Simulation summary

With scalar-relativistic ωB97M-V, we obtain for an isolated system of one neutral manganese atom and one neutral osmium atom (lowest electronic state found, head-on collision, by centre-of-mass energy) (remark: not checked against measurements) an internuclear separation at closest approach for E = 300 eV of 0.847 Å, an internuclear separation at closest approach for E = 1000 eV of 0.640 Å and an internuclear separation at closest approach for E = 3000 eV of 0.4629 Å.

With scalar-relativistic LDA, we obtain for an isolated system of one neutral tantalum atom and one neutral thallium atom (lowest electronic state found, head-on collision, by centre-of-mass energy) (remark: not checked against measurements) an internuclear separation at closest approach for E = 300 eV of 1.019 Å, an internuclear separation at closest approach for E = 1000 eV of 0.778 Å and an internuclear separation at closest approach for E = 3000 eV of 0.588 Å.